DFT results

Compound & Space group & Theory & Result \\
\hline
magnesium tantalum selenide (MgTa$_{4}$Se$_{8}$) & C2/m & r2SCAN meta-GGA & energy of formation -1.0 eV per atom \\
TiIrSe4 & C2/m & r2SCAN+rVV10 & plasma frequency 2.18 eV; rms Fermi velocity 2.86 ×10⁵ m/s; resistivity times mean free path 31.8 ×10⁻¹⁶ Ω m²; lowest plasma frequency 1.42 eV; highest plasma frequency 2.89 eV; resistivity times mean free path along best axis 18.2 ×10⁻¹⁶ Ω m² \\